First-principles data

We ran OFR2 on ZrNbCN (Pmma) and found that its E_form is -1.24 eV/atom.

When MgAl₂GeN₄ (I-42m) (+3% (100) biaxial strain, out-of-plane dimension fixed) is calculated with TASK, the theoretical energy band gap is 4.26 eV.

We ran PBEsol on Cu₂ZnCl₄ (P-42m) and found that its C13 is 26.41 GPa, its C33 is 39.85 GPa, its C44 is 18.83 GPa, its ν (Hill average) is 0.328, its aggregate compressional wave velocity VP is 3.440 km s⁻¹ and its vt (polycrystal) is 1.739 km s⁻¹.

When LaHfPd₂ (P4/mmm) is calculated with r²SCAN+SOC, the density of states N(E) averaged over approximately EF ± 0.2 eV is 0.785 states/eV per atom.

When Sb₂Al₃As₅ (I-4m2) (at 3 GPa) is calculated with HSE06, the theoretical energy band gap is 0.00 eV.

We ran PBEsol+D3 on MgGeN₂ (R-3m) and found that its hole effective mass mh* harmonically averaged over directions is 0.687 mₑ, its Voigt–Reuss–Hill shear modulus is 159.2 GPa, its Young's modulus E in the Hill approximation is 373.9 GPa, its C11 is 449.9 GPa and its C12 is 103.7 GPa.

We ran r2SCAN on CsK₂Br₃ (Immm) (at 4 GPa) and found that its lattice parameter a is 4.447 Å, its cell parameter along the b axis is 6.524 Å, its lattice parameter c is 13.99 Å, its mass density is 3.689 g cm⁻³, its average distance from each atom to its closest neighbor is 3.134 Å and its minimum first-shell distance around Br is 3.092 Å.

We ran PBEsol on ordered In₀.₂₅Al₀.₇₅N (Pmm2) and found that its lowest zone-centre optic mode frequency (negative when imaginary) is 138.3 cm^-1, its lattice thermal conductivity (κxx + κyy + κzz)/3 at 300 K is 78.72 W/(m K) and its directionally averaged lattice thermal conductivity at 300 K without isotope scattering is 79.03 W/(m K).